{"compound": "trigonal Sc-Zn-Ga compound ScZn2Ga3", "space_group": "#164", "method": "r2SCAN", "density ρ [g/cm^3]": 6.56, "signed distance to the hull of all other phases (positive above) [meV/atom]": 48, "E_coh [eV per atom]": 2.88, "density of states at the Fermi level [per eV per atom]": 0.26}